Formula, Space group, Method, Result
Ti5TaPt6, Cmmm, r²SCAN, V/N 15 A^3/atom
In3Al2P5, "R-3m, no. 166", WC, density of states within about 0.2 eV of the Fermi energy 0.489 states/eV per atom